{"compound": "amorphous SiO2 with a monoclinic HfO2(001) overlayer", "system": "O vacancy (charge -1; spin moment 1 μB; 0.8 Å into the monoclinic HfO2 from the interface; nearest its centre are Hf at 1.7 Å, Hf at 1.8 Å and O at 2.5 Å) in a stack", "method": "PBEsol on HSE06 geometries", "remark": "atoms' shifts narrowly missed their lab check; one small model of the interface", "initial-state O 1s binding energy shift due to the defect, for a single atom 3.0 Å from the defect centre [eV]": -0.38, "initial-state ΔBE(O 1s) due to the defect (single atom, 3rd highest ΔBE of 3 site types 3.1 Å from defect center) [eV]": -0.36, "O 1s initial-state CLS induced by the defect, mean over 2 atoms at a distance of 3.1 Å from the defect centre, 2nd highest in value among 3 atom classes at that distance [eV]": -0.24, "defect-induced O 1s XPS binding energy shift in the initial-state approximation for the one atom of the highest-valued of 3 types located 3.1 Å from the center of the defect [eV]": -0.19, "initial-state Hf 4f binding energy shift due to the defect, for a single atom 3.3 Å from the defect centre [eV]": -0.27, "initial-state O 1s binding energy shift due to the defect, for a single atom 3.6 Å from the defect centre [eV]": -0.34}
{"compound": "SiO2 on Si0.5Ge0.5(001) strained to Si", "system": "interstitial H (charge -1; 1.0 Å into the amorphous SiO2 from the interface; nearest its centre are H at 0.0 Å, Si at 1.5 Å and O at 2.5 Å) in a stack", "method": "PBEsol on HSE06 geometries", "remark": "atoms' shifts narrowly missed their lab check; one small model of the interface; the alloy is an ordered stand-in; includes a wider rearrangement of the stack; atoms move off their sites", "initial-state O 1s binding energy shift due to the defect, for a single atom 3.0 Å from the defect centre [eV]": -0.14, "initial-state Si 2p binding energy shift due to the defect, for a single atom 3.1 Å from the defect centre [eV]": -0.16, "initial-state Si 2p binding energy shift due to the defect, for a single atom 3.2 Å from the defect centre [eV]": -0.31, "initial-state O 1s binding energy shift due to the defect, for a single atom 3.2 Å from the defect centre [eV]": -0.05, "initial-state Si 2p binding energy shift due to the defect, for a single atom 3.5 Å from the defect centre [eV]": -0.15, "initial-state O 1s binding energy shift due to the defect, for a single atom 3.5 Å from the defect centre [eV]": -0.20}
{"compound": "Hf0.5Zr0.5O2/SiO2 gate stack on Si(001)", "system": "interstitial H (charge +1; 1.4 Å into the amorphous Hf0.5Zr0.5O2 from the SiO2/Hf0.5Zr0.5O2 interface nearest the channel's lower face; nearest its centre are H at 0.0 Å, O at 1.0 Å and O at 1.9 Å) in a stack", "method": "PBEsol on HSE06 geometries", "remark": "atoms' shifts narrowly missed their lab check; one small model of the interface", "initial-state O 1s binding energy shift due to the defect, for a single atom 1.0 Å from the defect centre [eV]": 0.88, "initial-state O 1s binding energy shift due to the defect, for a single atom 1.9 Å from the defect centre [eV]": 0.44, "mean initial-state O 1s core-level shift (CLS) in binding energy due to the defect for 2 atoms at 2.6 Å from its centre [eV]": 0.09, "initial-state Si 2p binding energy shift due to the defect, for a single atom 2.8 Å from the defect centre [eV]": 0.20, "defect-induced chemical shift of the hafnium 4f binding energy (initial state, one atom, lower-valued of 2 environments at 2.8 Å from the defect centre) [eV]": 0.11, "initial-state Hf 4f core-electron binding energy shift (ΔCEBE) induced by the defect on one atom lying 2.8 Å from its centre, the higher in value of 2 classes at that radius [eV]": 0.48}
{"compound": "a-HfO2/a-In3GaZn2O8 stack", "system": "O vacancy with 2 Al in place of 2 Hf beside it (charge 0; 1.1 Å into the amorphous HfO2 from the interface; nearest its centre are O at 1.0 Å, Al at 1.4 Å and O at 1.4 Å) in a stack", "method": "PBEsol on HSE06 geometries", "remark": "atoms' shifts narrowly missed their lab check; one small model of the interface; includes a wider rearrangement of the stack; atoms move off their sites", "initial-state O 1s binding energy shift due to the defect, for a single atom 3.8 Å from the defect centre [eV]": -0.16, "defect-induced chemical shift of the hafnium 4f binding energy (initial state, one atom, lower-valued of 2 environments at 3.9 Å from the defect centre) [eV]": -0.38, "initial-state Hf 4f core-electron binding energy shift (ΔCEBE) induced by the defect on one atom lying 3.9 Å from its centre, the higher in value of 2 classes at that radius [eV]": 0.37, "defect-induced chemical shift of the hafnium 4f binding energy (initial state, one atom, lower-valued of 2 environments at 4.1 Å from the defect centre) [eV]": 0.00, "initial-state Hf 4f core-electron binding energy shift (ΔCEBE) induced by the defect on one atom lying 4.1 Å from its centre, the higher in value of 2 classes at that radius [eV]": 0.13, "initial-state O 1s binding energy shift due to the defect, for a single atom 4.2 Å from the defect centre [eV]": 0.09}